compound & space group & system & theory & remark & work function [eV] \\
\hline
Sr-Sn compound SrSn$_{5}$ & Immm & (0 1 0) facet, 13.9 Å thick film & r2SCAN & doubtful: the k-mesh, or the interpolation on it, may be too coarse & 3.91 \\
Zr-Au compound ZrAu & P4/nmm & (0 0 1) facet, 12.6 Å thick film & r2SCAN & - & 3.98 \\
Sc2HfB6 & P6/mmm & (10-10) surface, 18.8 Å film & PBEsol & - & 3.74 \\
Sr-Mg-Pt-In compound SrMg$_{2}$PtIn & I4mm & (1 0 0) facet, 13.1 Å thick film & PBEsol & - & 3.36 \\
Ti$_{3}$Hf$_{3}$Ge$_{2}$Si & P$\bar{6}$2m & (10$\bar{1}$0) facet, 18.1 Å thick film & vdW-DF3-opt2 & - & 4.04 \\
Ti$_{2}$W$_{2}$C$_{3}$ (titanium tungsten carbide) & C2/m & (0 0 1) facet, 10.3 Å thick film & r2SCAN & - & 4.06 \\
Mo2Ru3Ni & P3m1 & (11-20) surface, 5.4 Å film & PBEsol & - & 4.45 \\
Ti-In compound Ti$_{8}$In & I4/mmm & (0 0 1) facet, 7.8 Å thick film & SG4 & - & 3.81 \\
Sn$_{3}$TeSe$_{3}$ & P2$_{1}$/m & (0 0 1) facet, 11.6 Å thick film & LDA & - & 4.83 \\
Ti-Ir-Zn compound TiIrZn$_{2}$ & P2$_{1}$/m & (1 0 0) facet, 9.9 Å thick film & r2SCAN & - & 4.52 \\
Ni$_{5}$GeS$_{2}$ & I4/mmm & atomically thin sheet, 2-layer & HSE06 & - & 5.49 \\
Sc-Pd-Ag compound Sc$_{2}$PdAg & P4/mmm & (1 1 0) facet, 9.4 Å thick film & r2SCAN & - & 3.47 \\
NbW4Mo & C2/m & (100) surface, 3.9 Å film & HSE06 & - & 4.33 \\
LaC$_{8}$ (lanthanum carbide) & P6/mmm & (10$\bar{1}$1) facet, 6.3 Å thick film & HSE06 & - & 1.78 \\
La-Pt-Cu-Ga compound LaPt$_{4}$CuGa$_{2}$ & R$\bar{3}$m & (11$\bar{2}$0) facet, 6.4 Å thick film & PBEsol & - & 4.49 \\
Pt-Zn-Ga compound Pt$_{4}$Zn$_{3}$Ga & I4/mmm & (1 0 0) facet, 10.0 Å thick film & HSE06 & - & 4.62 \\